We ran AMSET without the carriers' screening of phonons (r2SCAN's bands fitted to HSE06's, with spin-orbit coupling) on Zn3Se2S [Cc, no. 9] and found that its mobility of electrons at 900 K by AMSET is 71 cm²/(V s), its peak power factor with electrons at 900 K by AMSET is 4.9 μW/(cm K²), its Seebeck coefficient with 10¹⁹ electrons per cm³ at 900 K by AMSET is -213 μV/K, its peak figure of merit with electrons at 900 K for an assumed lattice is 0.34, its mobility of electrons at 900 K by AMSET along the second-best axis is 70 cm²/(V s) and its rate at which polar phonons scatter electrons in the pure crystal at 900 K is 130.4 per ps.